DFT results

When a shorted FeCAP made of (001)-oriented Pca21 Hf₀.₅Zr₀.₅O₂ and (111)-oriented, titanium-terminated TiN electrodes (8 cation planes thick, ordered alloy, rock-salt TiN strained to fit the film, abrupt single-domain model, polarization counted from cubic fluorite, polarized from bottom to top, with one added O atom between cation planes 2 and 3 from the bottom, one per 79 Å², neutral cell) is calculated with LDA on r2SCAN+rVV10 geometries (remark: not checked against measurements; the film became distorted at an interface), the incorporation energy of the added O relative to O₂ at 0 K, uncorrected is -3.23 eV.